formula, symmetry, functional, spin contribution to the Y magnetic moment [μB]
hcp yttrium, P6_3/mmc, r2SCAN, 0.41